Task: estimate the PBEsol on r2SCAN+rVV10 geometries result for a T-phase (P42/nmc) ZrO2 (110) film with 6 layers of metal ions and vacuum on both sides (indexed on a 3.6 × 3.6 × 5.2 Å cell, with 2 HF taken up on each face per 26 Å² cell) (remark: not checked against measurements; the bare film is only metastable; it may have no barrier to the lower form; only metastable).
Answer: energy change from the bare film (per HF taken up, negative if favorable) -2.290 eV

Q: What does PBEsol on r2SCAN+rVV10 geometries give for a T-phase (P42/nmc) HfO2 (112) film with 8 layers of metal ions and vacuum on both sides (indexed on a 3.6 × 3.6 × 5.2 Å cell, with 1 H2O taken up on each face per 36 Å² cell) (remark: the same calculation in r2SCAN+rVV10 missed its lab check; the bare film is only metastable; it may have no barrier to the lower form; only metastable)?
A: The energy change from the bare film (per H2O taken up, negative if favorable) is -2.479 eV.